DFT results

PBEsol + defect scattering theory run on AuAl2 (Fm-3m) (remark: not checked against measurements; this defect holds the excess only below a site fraction of about 3e-09 at 400 °C; spin-orbit coupling would change it) finished: residual resistivity per at.% of excess Au (dilute limit, with interstitial Au as the compensating defect) = 6.00 μΩ cm